Calculated properties

According to r2SCAN, AlAu3Rh2S6 (C2/m, no. 12) has a mean distance from Rh to its 6 nearest neighbours of 2.367 Å and a mean distance from Al to its 6 nearest neighbours of 2.395 Å.
At the r2SCAN+D3(BJ) level, ClI5IrP3Rh2 (Cm, no. 8) shows a mean distance from Rh to its 6 nearest neighbours of 2.539 Å and a mean distance from Ir to its 6 nearest neighbours of 2.522 Å.